Ru(Me-amd)2(CO)2 adsorbed on Ru(0001) precovered with 13.2 Al per nm², 1.59 nm² cell, Me-amd: N,N'-dimethylacetamidinate / rev-vdW-DF2 (remark: the search may have missed a lower arrangement of the layer) / longest Ru-C bond length within the adsorbate: 2.19 Å / longest C-O bond length within the adsorbate: 1.30 Å
RuCp2 adsorbed on Al-terminated RuAl(100) precovered with 6.2 CH3 per nm², 1.61 nm² cell / rev-vdW-DF2 / longest Ru-C bond length within the adsorbate: 2.19 Å / longest C-C bond length within the adsorbate: 1.45 Å